Simulation summary

Task: estimate the DFT (r2SCAN) result for the Y-Ni-Pt-In compound Y2NiPt3In2 in P3m1 (remark: metallic, and in good metals electrons carry most of the heat).
Answer: bulk over shear modulus 3.22, longitudinal sound speed 4.00 km/s, transverse sound speed 1.88 km/s, mean sound speed 2.11 km/s, Debye temperature 233 K and minimum lattice thermal conductivity 0.59 W/(m K)

As measured, K2MnF5 (phase not stated) has a refractive index of 1.414 (at 486 nm, least principal value) and a refractive index of 1.447 (at 620 nm, greatest principal value).
Q: What does r2SCAN+U shifted to the HSE06 gap give for potassium pentafluoromanganate(III) in C2/c?
A: The refractive index at 589 nm (along c) is 1.41, the refractive index at 589 nm (along b) is 1.47 and the refractive index at 589 nm (perpendicular to the bc plane) is 1.48.

Q: What does DFT (r2SCAN) give for Zr3NiIrCuAl3 in P-6?
A: The resistivity times mean free path along worst axis is 228 ×10⁻¹⁶ Ω m².

Q: What does DFT (r2SCAN) give for the cesium protactinium fluoride CsPaF6 in R-3?
A: The electron density of states mass is 48 m_e, the effective density of conduction states at 300 K is 8.5e+21 per cm³, the distance to the next conduction band is 0.53 eV, the hole mass is 5.1 m_e, the hole density of states mass is 9.0 m_e and the effective density of valence states at 300 K is 6.7e+20 per cm³.

Task: estimate the r2SCAN+rVV10 result for ordered Ba0.75Ca0.25I2 in Cm.
Answer: mean Bader charge (Ba) 1.52 e, mean Bader charge (Ca) 1.54 e and mean Bader charge (I) -0.76 e

Q: What does r2SCAN+U give for MgMnFeO4 in P4122?
A: The site moments (Mn) is -3.36 μB and the site moments (Fe) is 3.97 μB.

Task: estimate the DFT (r2SCAN) result for the Ca-Ir-Cu compound Ca2IrCu3 in R-3m.
Answer: mean Bader charge (Ca) 1.29 e, mean Bader charge (Ir) -1.48 e and mean Bader charge (Cu) -0.37 e

Task: estimate the r2SCAN+rVV10 result for the cesium cerium bismuth selenide Cs3CeBi2Se6 in C2/m.
Answer: electron density of states mass 1.0 m_e, effective density of conduction states at 300 K 2.6e+19 per cm³, distance to the next conduction band of its spin 0.16 eV, distance to the conduction bottom of the other spin 0.00 eV, hole density of states mass 20 m_e and effective density of valence states at 300 K 2.2e+21 per cm³

Task: estimate the DFT (r2SCAN) result for the Ba-Ca-Ag-In compound BaCaAg2In2 in P-3m1.
Answer: quadrupole coupling size (Ca) 1.34 MHz, highest NQR line (Ca) 0.287 MHz, field gradient Vzz (Ag) 6.08 ×10²¹ V/m², field gradient's asymmetry (Ag) 0.00, field gradient Vzz (In) 13.2 ×10²¹ V/m² and field gradient's asymmetry (In) 0.00

Q: What does r2SCAN+rVV10 give for the rubidium plutonium tin bromide RbPuSnBr6 in P1?
A: The formation energy is -1.57 eV/atom.

Task: estimate the hybrid DFT (HSE06) result for Ni3Co3Te2O16 in Cm.
Answer: calculated band gap 0.32 eV

Task: estimate the DFT (r2SCAN) result for Sc2RhAg in P4/mmm.
Answer: reflectance (450 nm) 35 %, reflectance (550 nm) 33 %, reflectance (633 nm) 48 % and reflectance (650 nm) 51 %

Task: estimate the DFT (r2SCAN) result for the Co-Ni-Ir compound Co3Ni12Ir in P4/mmm.
Answer: nearest neighbours (Co–Ni) 2.45 Å, nearest neighbours (Ni–Ni) 2.45 Å and nearest neighbours (Ni–Ir) 2.52 Å

Q: What does DFT (r2SCAN) give for BaAg3Si in I4mm?
A: The absorption of a small sphere in water (400 to 700 nm) is 20 μm²/μm³ and the absorption of a small sphere in water (700 to 1350 nm) is 6.3 μm²/μm³.

Q: What does DFT (r2SCAN) give for the barium silver oxide BaAgO2 in P4/mmm?
A: The elastic constant (C11) is 223 GPa, the elastic constant (C12) is 87.5 GPa, the elastic constant (C13) is 40.9 GPa, the elastic constant (C33) is 127 GPa, the elastic constant (C44) is 35.1 GPa and the elastic constant (C66) is 61.9 GPa.

Task: estimate the DFT (r2SCAN) result for the Ca-Ir-Al compound CaIrAl5 in P4/mmm.
Answer: wavelength (dip in reflectance) 420 nm and reflectance (dip in reflectance) 44 %

Task: estimate the r2SCAN+rVV10 result for C4H14N2O6S2Zn in C2/c.
Answer: energy above hull 144 meV/atom, cohesive energy 4.03 eV/atom and density 1.86 g/cm³

Task: estimate the hybrid DFT (HSE06) result for the copper nickel fluoride Cu2NiF6 in C2/c.
Answer: sizes of the largest moments within atomic spheres (Ni) 1.75 μB and sizes of the largest moments within atomic spheres (Cu) 0.80 μB

Task: estimate the DFT (r2SCAN) result for the nickel rhodium boride NiRh2B in Pnma.
Answer: nearest neighbours (Rh–B) 2.17 Å and nearest neighbours (Ni–B) 2.26 Å

Task: estimate the DFT (r2SCAN) result for the La-In compound La4In5 in P6_3/mcm.
Answer: permittivity at 633 nm (ε1) -9.7 and permittivity at 633 nm (ε2) 19

Q: What does r2SCAN+rVV10 give for LaGeI in P-3m1 (remark: metallic, and in good metals electrons carry most of the heat)?
A: The bulk over shear modulus is 2.48, the longitudinal sound speed is 2.73 km/s, the transverse sound speed is 1.40 km/s, the mean sound speed is 1.57 km/s, the Debye temperature is 146 K and the minimum lattice thermal conductivity is 0.30 W/(m K).

Task: estimate the DFT (r2SCAN) result for the Y-Cu-In compound Y3CuIn5 in P-62m.
Answer: formation energy -0.56 eV/atom

Q: What does r2SCAN+rVV10 give for the potassium gold antimonide K5AuSb2 in R-3m?
A: The volume is 35.8 Å³/atom.

Task: estimate the DFT (r2SCAN) result for the Zr-Pd-Ga compound ZrPdGa5 in P4/mmm.
Answer: electrons per atom (filled shells, Ga 4p) 2.0 and band centre from the Fermi level (filled shells, Ga 4p) -4.19 eV